Computed values

| Formula | Space group | Case | Functional | Remark | Result | observed |
|---|---|---|---|---|---|---|
| orthorhombic Y3MnFe2C6(100) slab | Amm2 | - | r²SCAN | - | surface energy γ 1.67 J m⁻² | - |
| Cu$_2$As | Amm2, #38 | no spin | r2SCAN+rVV10 | - | formation energy from the elements 0.09 eV per atom | - |
| copper metasilicate | Pbcm, #57 | - | r2SCAN+U | the magnetic order is undecided | maximum local magnetic moment 0.71 μB; μ$_{0M}$ 0.00 T; energy advantage of parallel spin alignment over the best alternative arrangement 0.0 meV per magnetic atom | - |
| Co4Si3 | Pnma | - | r²SCAN | - | mean atomic volume 10.4 Å³/atom | - |
| Ho$_3$LiS$_4$ | Pm-3m, #221 | - | r²SCAN | - | formation energy from the elements -2.23 eV per atom | - |
| TlH$_3$Br$_4$ | R-3c, #167 | - | r2SCAN+rVV10 | - | incompressibility 15 GPa | - |
| monoclinic copper(II) fluoride | - | - | r²SCAN | - | density 4.90 g/cm^3; E$_{hull}$ (compound itself excluded from the hull) -198 meV per atom; cohesive energy (E$_{coh}$) 3.69 eV per atom | density = 4.85 g/cm³, cohesive energy = 3.55 eV per atom (heats of formation) |
| Co$_2$IBr$_3$ | P222$_1$, #17 | - | r2SCAN+U | - | formation energy from the elements -0.59 eV per atom | - |
| BaSn2 | R-3m | - | r²SCAN | - | total magnetic moment per atom 0.00 μ_B/atom | - |
| pyrochlore tungsten trioxide | - | - | r2SCAN+U | - | theoretical min. direct gap 3.48 eV | WO3 (P21/c): smallest direct gap = 3.5 eV (direct optical gap, photoelectrochemical) |
| CdBr3Cl2 | P-1 | - | r2SCAN+rVV10 | - | incompressibility 15 GPa | - |
| NbCrO$_5$ | P1, #1 | - | r2SCAN+U+rVV10 | the magnetic order is undecided | total magnetic moment per atom 0.00 μ_B/atom | - |
| Au$_3$RuP$_3$ | Pm, #6 | - | r2SCAN+rVV10 | - | density 11.39 g/cm^3; E$_{hull}$ (compound itself excluded from the hull) 84 meV per atom; cohesive energy (E$_{coh}$) 4.38 eV per atom; density of states at the Fermi energy 0.21 per eV per atom | - |
| ZnCo$_4$Mo$_3$Ge$_4$ | I-42m, #121 | (112) face, no spin | r2SCAN+rVV10 | may be polar | surface energy γ 2.47 J m⁻² | - |
| ScNiCaO$_4$ | P2/c, #13 | - | r2SCAN+U | - | total magnetic moment per atom 0.00 μ_B/atom | - |
| B$_6$C$_{12}$N$_7$ | R-3c, #167 | - | HSE | - | theoretical band gap E$_g$ 0.90 eV | - |
| K8MgSc6GeS16 | P2/m | - | HSE | - | formation energy from the elements -1.70 eV per atom | - |
| C$_5$H$_5$N$_3$S$_3$ | C2/c, #15 | (201) face | r2SCAN+rVV10 | perhaps lowered by a distortion | surface energy γ 0.22 J m⁻² | - |
| VSeF$_2$ | P2$_1$, #4 | - | r2SCAN+U+rVV10 | - | theoretical min. direct gap 0.06 eV | - |
| MoCoF$_7$ | P2$_1$/m, #11 | - | r2SCAN+U+rVV10 | - | total magnetic moment per atom 0.00 μ_B/atom | - |
| Ba2PI | R-3m | - | r²SCAN | - | incompressibility 28 GPa | - |
| AlRh$_4$FeSc$_2$B$_2$ | Pmc2$_1$, #26 | - | r²SCAN | - | maximum local magnetic moment 1.70 μB; μ$_{0M}$ 0.00 T; magnitude of the spin polarization at the Fermi level 0.00 %; energy advantage of parallel spin alignment over the best alternative arrangement -17 meV per magnetic atom | - |
| NbTaO$_4$ | I4$_1$md, #109 | (110) face | r²SCAN | - | IP 4.93 eV | - |
| CuGe$_2$Sb$_2$ | P4/mmm, #123 | - | r2SCAN+rVV10 | - | mean atomic volume 21.6 Å³/atom | - |